Co impurity at the coincidence-matched Cu(111)/bilayer-graphene heterointerface (most stable site, one solute atom per 0.66 nm², matched at 12:13 surface cells, rotated by 16.1°, graphene strained by -1.5% and -1.5%) was studied in r²SCAN+rVV10 (remark: an idealized interface, with no sites tried inside the graphene), where its distance between the cobalt solute and its closest copper neighbor equals 2.49 Å, its QTAIM charge of the Co solute equals 0.21 e, its atomic magnetic moment of the Co solute, Hirshfeld partitioning equals 1.83 μ_B and its Voronoi cell volume of the Co solute equals 11.3 Å^3. An O atom (bonded to 1 In and 2 Ga at 1.85 to 2.14 Å) in amorphous In-Ga mixed oxide with a molar In-to-Ga ratio of 1:1 (undefected host, quenched structure no. 3) was studied in HSE06 on r²SCAN geometries (remark: such values missed their lab check; a learned potential made the glass), where its ¹⁷O C_Q equals 5.91 MHz. Within r²SCAN+rVV10, dicobalt hexacarbonyl tert-butylacetylene adsorbed on bare monoclinic HfO2(-111) (coverage 0.76 per nm², intact) (remark: not checked against measurements; at best metastable, as a reacted form is lower in r2SCAN+rVV10) is found to have an adsorption energy, defined as E(adsorbate/surface) − E(surface) − E(free adsorbate) of -1.96 eV. The reaction O-H* + SiHCl3 → O-SiHCl2* + HCl on amorphous SiO2 with 4.1 OH per nm² (1.45 nm² cell) was studied in optB88-vdW//r²SCAN+rVV10 (remark: r2SCAN+rVV10 missed its lab check on barriers; one patch of a glass that a learned potential made; the reference surface relaxed to a lower form; the slab has a lower form), where its ETS relative to the separated reactants equals 0.10 eV. Within r2SCAN, a Zn atom (bonded to 4 O; 3.76 Å from the defect) at interstitial H (charge +1; as a hydroxyl; nearest metals Ga at 2.3 Å, Zn at 2.6 Å, Zn at 2.8 Å, Ga at 3.3 Å and In at 3.5 Å) in amorphous InGaZnO4 with a low mass density of 5.24 g cm⁻³ (remark: such values missed their lab check; a learned potential made the glass) is found to have a nuclear quadrupole coupling constant C_Q of ⁶⁷Zn of -20.5 MHz and an asymmetry parameter of the nuclear quadrupole interaction of 0.17. Within HSE06, a hydrogen–phosphorus defect pair (H_i–P_Si) in beta-Si3N4 [P6_3/m] (charge -1, spin 1/2, about C1 symmetry, nucleus: P with 2 N at 1.74 to 1.76 Å, part of the defect and with the most spin) (remark: this charge is never the stable one) is found to have a site spin magnetisation (Voronoi-cell integration) of 0.596 electrons, a s-orbital spin population in the atom's PAW sphere of 0.021 electrons, a p-orbital spin population in the atom's PAW sphere of 0.370 electrons and a d-projected spin magnetization within the atom's PAW sphere of 0.011 electrons. A Zn atom (bonded to 4 O and 1 H; to 4 O without the defect; 1.93 Å from the defect) at interstitial H (charge -1; as H on metal; nearest metals Ga at 1.6 Å, Zn at 1.9 Å, Zn at 2.3 Å, In at 3.0 Å and Zn at 3.2 Å) in amorphous 1:1:2 indium-gallium-zinc oxide was studied in r2SCAN (remark: such values missed their lab check; a learned potential made the glass; usually not the lowest form at this charge; includes a lasting rearrangement of the glass), where its nuclear quadrupole coupling constant C_Q of ⁶⁷Zn equals -7.3 MHz and its asymmetry parameter of the nuclear quadrupole interaction equals 0.64. the gas-phase dissociation ScCl2(NHMe)⁻ → ScCl2 + NHMe⁻ was studied in ωB97M-V//ωB97X-D3(BJ) (remark: not checked against measurements; unsure, as CCSD(T) disagrees), where its ΔE_diss(0 K) equals 4.76 eV.